{"compound": "lanthanum bismuth oxide (La2Bi4O9)", "space_group": "C2, #5", "system": "(100) surface plane", "method": "r2SCAN+rVV10", "VBM depth below vacuum [eV]": 4.32}